Calculated properties

cobalt (Fm-3m, No. 225), pair of Mn atoms, each substituting for Co,, 108-site supercell | r²SCAN | Mn-Mn distance (in the most stable configuration found) 4.98 Å